DFT results

When a C atom (in C8H19MoN2; bonded to 3 H and C; one of 6 alike) of the adsorbed product of the step O-Mo(NtBu)2(NMe2)* → O-MoH(NtBu)2* + MeN=CH2 (earlier: Mo(NtBu)2(NMe2)2 binds at O-H and loses NMe2 as HNMe2) on α-cristobalite SiO2(101) with 4.9 single silanols per nm² (coverage 0.61 per nm²) is calculated with r²SCAN ΔSCF on r²SCAN+rVV10 geometries (remark: not checked against measurements; the product may have lower forms), the core-level C 1s binding-energy shift (relative to C bonded to 3 H and C in gaseous Mo(NtBu)2(NMe2)2) is 0.12 eV, the initial-state part of the C 1s shift (relative to C bonded to 3 H and C in gaseous Mo(NtBu)2(NMe2)2) is 0.52 eV and the final-state (screening) part of the C 1s shift (relative to C bonded to 3 H and C in gaseous Mo(NtBu)2(NMe2)2) is -0.40 eV.
When an O atom (bonded to 1 In and 2 Ga at 1.85 to 2.10 Å) in amorphous InGaZnO4 (cooled at 3 K/ps) (defect-free, quenched sample 5) is calculated with LAK on r²SCAN geometries (remark: such values missed their lab check; a learned potential made the glass), the ¹⁷O C_Q is 2.93 MHz.
When LiZnGe (P-6m2) (r2SCAN structure) is calculated with LAK + Boltzmann transport with a constant mean free path (remark: not checked against measurements), the three-axis-averaged transverse orbital Δρ/ρ(0) at Bℓ = 100 T nm (ℓ the mean free path) is 1.1 %, the three-axis-averaged transverse orbital Δρ/ρ(0) at Bℓ = 1000 T nm (ℓ the mean free path) is 37 %, the orbital contribution to the longitudinal magnetoresistance at Bλ = 100 T nm, averaged over x, y and z is 0.28 % and the orbital contribution to the longitudinal magnetoresistance at Bλ = 1000 T nm, averaged over x, y and z is 7.5 %.
When the etch step (*Si)3Si• + SF4(g) → (*Si)3SiF + SF3(g) (the dangling bond taking F from SF4) on Si(111) with one F bonded to every outermost Si atom (1.15 nm² cell) is calculated with transition-state theory on r²SCAN+rVV10 (remark: this method missed its lab check on barriers; semilocal DFT tends to lower or remove radicals' barriers), the common logarithm of the reaction frequency per free site in s⁻¹ at 25 °C, gas supplied at 1 Torr is 4.7, the common logarithm of the reaction frequency per free site in s⁻¹ at 250 °C, gas supplied at 1 Torr is 3.6, the common logarithm of the reaction frequency per free site in s⁻¹ at 600 °C, gas supplied at 1 Torr is 3.1, the log10 of the rate coefficient in s⁻¹ for crossing the activation barrier from the adsorbed state, 25 °C is 10.5, the log10 of the rate coefficient in s⁻¹ for crossing the activation barrier from the adsorbed state, 250 °C is 11.5 and the log10 of the rate coefficient in s⁻¹ for crossing the activation barrier from the adsorbed state, 600 °C is 12.0.
We ran ωB97M-V//ωB97X-D3(BJ) on gaseous MnI(CO)4 (name: tetracarbonyliodomanganese) and found that its I 5p weight in the hole orbital created by vertical ionization is 56 %, its Mn 3d weight in the hole orbital created by vertical ionization is 36 % and its RMS radius of the orbital vacated by vertical ionization is 1.9 Å.
When iron at the aluminum position (Fe_Al) in sapphire (Al2O3) (charge +2, 3 unpaired electrons, no free-carrier scattering, 1e20 defects/cm³, averaged over directions) is calculated with HSE06 (partly with r²SCAN force constants) + T-matrix and Boltzmann transport (remark: the same calculation in r2SCAN missed its lab check on dopants that give free carriers; the defect's scattering is probably a little low; leaves out scattering by the defect's spin or reorientation), the decrease in the lattice contribution to the thermal conductivity at 300 K is 14 % and the increase in inverse thermal conductivity at 300 K is 4.5 m K/kW.
When Ru(0001) slab with adsorbed cyclo[C(C(CH2)2)CH(O)CHC(CH)CHCH] is calculated with r²SCAN+rVV10//rev-vdW-DF2 (remark: the same calculation in rev-vdW-DF2 missed its lab check), the ΔEf (vs. CH4(g), H2O(g), H2(g)) is 9.07 eV.
When an isolated neutral Be–Cd atom pair (lowest electronic state found, relative to the separate atoms) is calculated with scalar-relativistic ωB97M-V (remark: not checked against measurements), the interaction energy ΔE_int at 2.6 Å is 0.113 eV.
We ran PBEsol ΔSCF on r²SCAN geometries on carbon at the oxygen position (C_O) in tetragonal rutile SnO2 (charge +2, atom: Sn with 3 O at 2.02 to 2.32 Å and 1 C at 2.10 Å, 1.2 Å from the defect) (remark: such values missed their lab check, which had only other elements) and found that its ΔBE(Sn 3d) vs. defect-free bulk is 0.21 eV.
We ran r²SCAN+rVV10 on a rearranged form of bare monoclinic HfO2(001), after adsorbing 2.8 HCl per nm² (1.05 nm² cell) and found that its mean net atomic charge (Bader) of added Cl with 2 Hf neighbours is -0.70 e and its d(Cl-Hf), mean for added Cl bonded to 2 Hf is 2.620 Å.
We ran transition-state theory on ωB97M-V//r²SCAN+rVV10 on H2 adsorbed on a full inhibitor layer of butanethiol (bound by BuSH + OH* → C4H9S* + H2O; 3.1 per nm²) on amorphous Ta2O5 with 4.7 OH per nm² (1.27 nm² cell, gas at 10 Pa) (remark: r2SCAN+rVV10 missed its lab check on layers' densities and losses; one patch of a glass that a learned potential made; the slab has a lower form) and found that its log10 of the equilibrium fractional coverage of the molecular (non-dissociated) precursor state at 250 °C, ignoring its reactions is -8.3.
We ran rev-vdW-DF2 on the decomposition of chemisorbed or physisorbed CNH to surface-bound CN and H on Co/Si-terminated CoSi2(110) (remark: this method missed its lab check) and found that its activation energy from the adsorbed reactant is 0.78 eV.